{"compound": "perovskite SrTiO3 with 6 Sr replaced by Ba and 6 Ti by Zr in a supercell of 8 formula units", "system": "single SQS, zero stress, space group Cm", "method": "r2SCAN+rVV10", "remark": "not checked against measurements", "effective coordination number of Ba": 11.1, "largest displacement of Ba from its ideal site [Å]": 0.11, "mean bond length of Zr [Å]": 2.092, "shortest bond of Zr [Å]": 2.050, "effective coordination number of Zr": 6, "largest displacement of Zr from its ideal site [Å]": 0.04}